1. rearranged form of amorphous SiO2 with OH, then modified (added HF: 5.5 per nm²), recoil ejection of SiF3 from the surface, kick along the outward normal to the group SiF3 as a whole, which has 2 Si-O bonds to the surface and whose Si lies 1.77 Å below the highest atom, 1.45 nm² cell at 0 K, one trajectory after a recoil of 23.74 eV: r2SCAN molecular dynamics (remark: a learned potential made the glass) magnetic moment summed over the atomic spheres of the SiF₃ at 7.34 fs 0.00 μB, magnetic moment summed over the atomic spheres of the SiF₃ at 14.55 fs 0.00 μB, magnetic moment summed over the atomic spheres of the SiF₃ at 22.77 fs 0.00 μB, magnetic moment summed over the atomic spheres of the SiF₃ at 32.82 fs 0.00 μB, magnetic moment summed over the atomic spheres of the SiF₃ at 42.44 fs 0.00 μB, magnetic moment summed over the atomic spheres of the SiF₃ at 55.77 fs 0.00 μB
2. gaseous Nb(NtBu)(OH)3, name: (tert-butylimido)trihydroxoniobium: G0W0@ωB97X-D3(BJ)//ωB97X-D3(BJ) (remark: not checked against measurements) BE of occupied level 13 (levels counted from the highest, degeneracies grouped) 17.8 eV, BE of occupied level 14 (levels counted from the highest, degeneracies grouped) 22.5 eV, BE of occupied level 15 (levels counted from the highest, degeneracies grouped) 22.6 eV, BE of occupied level 16 (levels counted from the highest, degeneracies grouped) 26.7 eV, BE of occupied level 17 (levels counted from the highest, degeneracies grouped) 30.0 eV
3. Ni on an Al site at the Σ5 (310)[001] symmetric tilt grain boundary of θ-phase CuAl₂, one segregated atom for every 0.91 nm² of boundary: GGA-PBEsol (remark: not checked against measurements) E_seg,min (from a substitutional site in bulk CuAl₂, negative if bound) -0.94 eV
4. In-Ga-Zn oxide (amorphous, 1:4:1 metal atomic ratio), O atom (neighbours Ga at 1.80 Å (which has 4 O), Zn at 1.89 Å (4 O), In at 2.19 Å (6 O); 3.69 Å from the defect) at interstitial H (charge -1; as H on metal; nearest metals Zn at 1.7 Å, In at 1.8 Å, Ga at 2.8 Å, Ga at 2.9 Å and Ga at 3.4 Å): r2SCAN meta-GGA (remark: not checked against measurements; a learned potential made the glass; usually not the lowest form at this charge; without the cell's charged background, about 0.2 eV higher per unit of positive charge; with the core hole its sign may differ) O 1s binding energy shift in the initial-state approximation, relative to the O mean in the pristine film -0.60 eV, defect-induced initial-state shift in the O 1s binding energy of the same atom 0.50 eV
5. bare Au(111), ordered monolayer of the sulfonic acid C12H26O3S (R-SO3H → RSO3* + ½ H2, R = dodecyl), 4.58 molecules per nm², 1 per cell: r2SCAN+rVV10 on rev-vdW-DF2 geometries (remark: this kind of calculation missed its lab check; such changes were mostly too negative; without the herringbone reconstruction) change in work function after coating (Δφ) -1.31 eV
6. a shorted capacitor of polar (Pca21) Hf0.5Zr0.5O2 (001) between Mo(110) electrodes, 8 cation planes thick, ordered alloy, bcc Mo strained to fit the film, abrupt single-domain model, polarization counted from cubic fluorite, with Al in place of the metal of the electrode's first plane at its top interface, polarized toward the top interface, planes counted from the interface that the polarization points away from: r2SCAN+rVV10 (remark: not checked against measurements) mean net Bader charge on the cations of cation layer 1 2.43 e, mean net Bader charge on the cations of cation layer 2 2.67 e, mean net Bader charge on the cations of cation layer 3 2.67 e, mean net Bader charge on the cations of cation layer 4 2.67 e, mean net Bader charge on the cations of cation layer 5 2.67 e, mean net Bader charge on the cations of cation layer 6 2.67 e
7. bare Mo(110), intact adsorbed WOCl4, coverage 0.89 per nm²: r2SCAN on r2SCAN+rVV10 geometries (remark: partly dissociated, with a bond stretched by over 18%; at best metastable, as a reacted form is lower) work function of the adsorbate-covered surface 5.15 eV
8. aqueous cleavage of the Si-O bond of Si(OH)3-OGe(OH)3 (a cluster model of SiGe's oxide) by OH⁻ with N(CH3)4⁺, 3 extra explicit H2O, [preassociated etchant] = 1 M, associative mechanism: LC-ωPBE-D3(BJ)/SMD//B3LYP-D4 (remark: this method missed its lab check) ΔG_RC relative to isolated reactants (T = 25 °C) -21.7 kJ/mol, ΔG at 25 °C from the separated reactants to the first transition state (Si–O bond formation with hydrogen transfer) 20.6 kJ/mol, Gibbs free energy of the intermediate (adduct) relative to the separated reactants at 25 °C -2.3 kJ/mol, Gibbs free energy change ΔG on going from the separated reactants to the second TS (Si–O scission) at 25 °C 15.4 kJ/mol, free energy of the product complex with respect to the isolated reactants at 25 °C -10.2 kJ/mol
9. carborundum (P6₃mc), interstitial C at the core of the basal 90° Shockley partial dislocation with Si core atoms, 4H polytype, Burgers vector 1/3⟨1-100⟩, line along ⟨11-20⟩, glide plane (0001), core structure: glide set, with the single-period reconstruction, one defect per 12.3 Å of line: r2SCAN meta-GGA (remark: this method missed its lab check in Si; may include the metastable core's own relaxation) defect–dislocation interaction energy at defect charge q = 0, with attraction counted as positive 3.85 eV, defect–dislocation interaction energy at defect charge q = +1, with attraction counted as positive 3.79 eV, defect–dislocation interaction energy at defect charge q = -1, with attraction counted as positive 4.52 eV, defect–dislocation interaction energy at defect charge q = -2, with attraction counted as positive 4.79 eV
10. (101̄0)-oriented AlN with one Al–NH₂ bond per surface Al and one N–H bond per surface N, etch step *Al + *NH2 + HCl(g) + H2O(g) → *Al-Cl + H2O(g) + NH3(g) (HCl turning NH2 into NH3, with H2O as the proton's relay), 0.93 nm² slab model: HSE06-D3(BJ)//r2SCAN+rVV10 (remark: not checked against measurements) E(separated products) − E(separated reactants) -1.00 eV, reaction energy ΔE at the most favourable site found (isolated reactants to isolated products) -1.09 eV, ΔE (separated reactants → adsorbed products) -1.89 eV, energy to remove the two co-adsorbed product molecules to the gas phase 0.90 eV
11. interstitial H near the interface of Si3N4 on the polar faces of GaN, 4.9 Å into the GaN from interface 2, the N face, (000-1), of GaN against Si3N4, bonded to 1 N at charge +1, bonded to 3 Ga at charge -1: HSE06 hybrid DFT (remark: one site in one model; one charge is only metastable; this method missed its lab check) Fermi level above the amorphous Si₃N₄ VBM at which charge states +1 and -1 have equal formation energy 2.98 eV, CTL (+1/-1) depth below the a-Si₃N₄ CBM 1.46 eV
12. uncovered (110) face of tungsten, Si atom (bonded to 4 W of the surface) of reacted SiH2 (split into Si (on W) and 2 × H (on W)), coverage = 0.88/nm2: RPBE ΔSCF on r2SCAN+rVV10 geometries (remark: its lab check passed, but had no case like this; other products may be lower) Si 2p3/2 binding energy (referenced to the Fermi level, calibrated to one measured line) 98.24 eV
13. hafnium disilicide (Cmcm), self-supporting film (orientation (110), thickness 0.47 nm), 8-layer slab, Si-terminated on both sides, outermost Si–Si interlayer spacing 0.38 Å before relaxation: PBEsol on rescaled r2SCAN geometries (remark: this method missed its lab check on elements' work functions) Φ 4.87 eV
14. reaction Hf(N(CH₃)₂)4(NH₂)* = Hf(N(CH₃)₂)4* + NH₂* on the HfN(100) surface terminated by Hf/N: optB88-vdW//rev-vdW-DF2 (remark: this method puts whole depositions too far uphill) ΔE_rxn (species adsorbed separately) 0.62 eV
15. hafnium dioxide (Pca2₁), zirconium-carbon pair (Zr_{Hf}–C_{O}), charge -1, spin 1/2, on the O site with 4 Hf at a mean 2.18 Å, about C1 symmetry, nucleus: Zr with 6 O at 2.05 to 2.29 Å and 1 C at 2.19 Å, part of the defect, 2.19 Å from the atom with the most spin: HSE06 hybrid DFT (remark: this charge is never the stable one; the isotropic part is numerically unsure by about 3 MHz; the electron may be partly the host's own; the isotropic part lacks core polarization) a_iso(⁹¹Zr) -41.7 MHz
16. the reaction Ti(N(CH3)2)3(Cp)* → Ti(N(CH3)2)3* + (Cp)* on Si-terminated C54-TiSi2(111) precovered with 8.8 Si per nm², 1.82 nm² cell: RPBE//rev-vdW-DF2 (remark: the search may have missed a lower arrangement of the layer) energy of the activated complex relative to the reactant in the gas phase 1.46 eV, ΔE_a,app (covered − clean), with gas-phase reference states -0.34 eV
17. osmium (P6₃/mmc), cleavage fracture on (101̄0) planes, fracture between adjacent planes of atoms initially 1.58 Å apart: r2SCAN meta-GGA (remark: r2SCAN probably overstates the clean faces' magnetism) decohesion stress at 1.05 Å opening without atomic relaxation 40.9 GPa, decohesion stress at 1.4 Å opening without atomic relaxation 27.4 GPa, decohesion stress at 1.9 Å opening without atomic relaxation 12.9 GPa, decohesion stress at 2.6 Å opening without atomic relaxation 4.40 GPa, decohesion stress at 3.6 Å opening without atomic relaxation 1.06 GPa
18. clean β-Si₃N₄(0001) slab, Si atom (bonded to 3 C and N; Si-C 1.85 to 1.89 Å, Si-N 1.89 Å) of intact adsorbed SiMe3(NHSiMe3), coverage = 0.67/nm2: PBEsol ΔSCF on r2SCAN+rVV10 geometries (remark: not checked against measurements; the surface is metastable, as it has a lower form; at best metastable, as a reacted form is lower) Si 2p3/2 core-electron binding-energy shift relative to Si with N and 3 C neighbours in gas-phase SiMe3(NHSiMe3) 1.35 eV
19. Si₂H₆ adsorbed on Si-terminated PtSi(011) (b < a < c) precovered with 5.1 F nm⁻², lateral cell area: 1.58 nm²: r2SCAN+rVV10//rev-vdW-DF2 (remark: the same calculation in rev-vdW-DF2 missed its lab check on clean surfaces; it may split as it lands) surface binding energy of the adsorbate, E_b (negative if bound) -0.48 eV, ΔΔE_ads vs. clean surface (positive = weaker binding) -0.11 eV
20. gas-phase abstraction Ru(CH2CHCH2)2(cod) + H → Ru(cyclo[CH2CH2CHCHCH2CHCHCH])(CH2CHCH2)2 + H2, cod: 1,5-cyclooctadiene: transition-state theory with Eckart tunneling on ωB97M-V//ωB97X-D3(BJ) (remark: not checked against measurements) log10 k at 100 °C (high-pressure limit, k in cm³ molecule⁻¹ s⁻¹) -12.8, log10 k at 200 °C (high-pressure limit, k in cm³ molecule⁻¹ s⁻¹) -12.3, log10 k at 300 °C (high-pressure limit, k in cm³ molecule⁻¹ s⁻¹) -12.0, log10 k at 400 °C (high-pressure limit, k in cm³ molecule⁻¹ s⁻¹) -11.7
21. elemental silicon-I, chromium-indium pair (Crᵢ–In_{Si}), net spin moment: 4 μB for charge +1, 5 μB for charge 0: HSE06 hybrid DFT configuration-coordinate difference ΔQ between the q = +1 and q = 0 equilibrium geometries 1.62 amu^½ Å, largest shift in atomic position between the relaxed +1 and 0 charge states 0.10 Å
22. In-Ga-Zn oxide (amorphous, 1:1:4 metal atomic ratio), In atom (bonded to 6 O; 3.56 Å from the defect) at an O vacancy holding one H (charge -1; as H on metal; the missing O was bonded to 1 Ga and 2 Zn; nearest metals Zn at 1.4 Å, Ga at 1.8 Å, Zn at 2.0 Å, Zn at 3.4 Å and In at 3.6 Å): r2SCAN meta-GGA (remark: such values missed their lab check, which had only other elements; a learned potential made the glass; it may ionize in a larger cell; metals trap two of the electrons, and in HSE06 such forms are almost never as stable as charge +1) ¹¹⁵In quadrupolar coupling constant C_Q -120 MHz, electric field gradient asymmetry parameter 0.59
23. wurtzite gallium(III) nitride, palladium dopant on a gallium site (Pd_{Ga}), charge -1, spin 1, about Cs symmetry, nucleus: Ga with 4 N at 1.91 to 1.95 Å, 3.19 Å from the atom with the most spin: PBEsol on HSE06 geometries ⁶⁹Ga nuclear quadrupole coupling eQV_zz/h -7.80 MHz, integrated spin magnetization in the atom's Voronoi volume 0.007 electrons
24. Ge-doped InAlP₂ (P-4m2, 3.12% of In sites substituted, 3.4×10²⁰ cm⁻³), ordered alloy phase, periodic dopants in the neutral charge state, undoped r2SCAN lattice vectors, spin-orbit effects omitted: LAK on r2SCAN geometries (remark: not checked against measurements) calculated band center of the majority-spin Ge s states within the gap relative to E_VBM 1.83 eV, calculated lower band edge of the majority-spin Ge s defect band within the gap, above E_V 1.58 eV, calculated E_top of the majority-spin Ge s gap level − E_VBM 1.92 eV, filling fraction of the majority-spin Ge s state in the bandgap 98 %, Ge weight of the majority-spin Ge s gap level 28 %
25. monoclinic ZrO2 (P21/c), Pb on Zr's site, charge -1, spin 1/2, about C1 symmetry, nucleus: O with 3 Zr at 2.13 to 2.21 Å and 1 Pb at 2.31 Å, 2.31 Å from the atom with the most spin: HSE06 hybrid DFT (remark: this charge is never the stable one) ¹⁷O A-tensor eigenvalue of smallest magnitude -55.3 MHz, oxygen-17 hyperfine interaction tensor eigenvalue with the middle absolute value -55.5 MHz, principal component of A(¹⁷O) with the largest absolute value -105 MHz, A_iso^core(¹⁷O) 13.4 MHz
26. 2H-tungsten(IV) selenide, rhenium dopant on a tungsten site (Re_{W}), net spin moment: 0 μB for charge +1, 1 μB for charge 0: HSE06 hybrid DFT configuration-coordinate difference ΔQ between the q = +1 and q = 0 equilibrium geometries 3.36 amu^½ Å, largest shift in atomic position between the relaxed +1 and 0 charge states 0.17 Å
27. gas-phase reaction TaH₃(CH₃O)₂ + H₂ → TaH₄(CH₃O) + CH₃OH: PBE0-D3(BJ)//ωB97X-D3(BJ) (remark: the same calculation in ωB97M-V missed its lab check on activation energies; the saddle lies below the separated products) enthalpy of activation at 298 K (singlet pathway, from separated reactants) 132.9 kJ/mol
28. anatase TiO₂(001) hydroxylated to 4.7 terminal OH groups/nm², surface Ti atom (bonded to 6 O; 1.4 Å below the adsorbate-free surface's top heavy atom) beside intact adsorbed HfCl4, coverage = 0.78/nm2: r2SCAN+rVV10 (remark: the real surface's full reconstruction is left out) shortest Ti–O bond length 1.77 Å, longest Ti–O bond length 2.24 Å
29. theta-aluminium oxide, Hfᵢ diffusion, path: the lowest for long-range travel along one line, charge +2: GGA-PBEsol (remark: depends on the cell's size; a rival form or path lies close; not checked against measurements) lowest eigenvalue of the saddle-point elastic dipole tensor relative to the orientation-averaged ground state (positive for lattice expansion) -21.7 eV, middle eigenvalue of ΔP = P_saddle − ⟨P_ground state⟩, with ⟨ ⟩ the average over orientations (positive for lattice expansion) -13.0 eV, largest eigenvalue of ΔP_ij = P_ij(saddle) − ⟨P_ij(ground state)⟩ averaged over orientations (positive for lattice expansion) 7.4 eV
30. polar Pca2₁ phase of Hf₀.₅Zr₀.₅O₂ with 3.12 cat.% Y and F on 1.56% of anion sites, zero stress, single Zr₁₆Hf₁₅YO₆₃F SQS, single domain, axis 1 ∥ long axis, axis 3 ∥ P (fluorite reference): r2SCAN+rVV10 (remark: not checked against measurements) 33 component of the piezoelectric stress tensor e -1.50 C/m2, 31 component of the piezoelectric stress tensor e -1.57 C/m2, 32 component of the piezoelectric stress tensor e -1.63 C/m2, 15 component of the piezoelectric stress tensor e -0.24 C/m2, 24 component of the piezoelectric stress tensor e 0.67 C/m2
31. gas-phase reaction SiHCl₃ + PH₃ → PH₂SiHCl₂ + HCl: transition-state theory with Eckart tunneling on ωB97M-V//ωB97X-D3(BJ) (remark: this method missed its lab check on rates) log10 of the reaction efficiency k/k_coll at 100 °C in the high-pressure limit -27.9, log10 of the reaction efficiency k/k_coll at 200 °C in the high-pressure limit -22.8, log10 of the reaction efficiency k/k_coll at 300 °C in the high-pressure limit -19.5, log10 of the reaction efficiency k/k_coll at 400 °C in the high-pressure limit -17.1
32. reaction Ru(CH2CHCHCH2)(PhEt)* → Ru(CH2CHCHCH)(PhEt)* + H* on Ru(0001) precovered with 1.3 PhEt per nm², 1.59 nm² cell, PhEt: ethylbenzene: harmonic transition-state theory on optB88-vdW//rev-vdW-DF2 (remark: the same calculation in rev-vdW-DF2 missed its lab check on clean surfaces' barriers; an adsorbate's ring lies on the surface, and has nearly left its metal; may be too fast, as any rise to the separated fragments isn't counted) log10(k_1/s⁻¹), forward step, T = 200 °C 8.6, log10(k_1/s⁻¹), forward step, T = 300 °C 9.2, log10(k_1/s⁻¹), forward step, T = 400 °C 9.7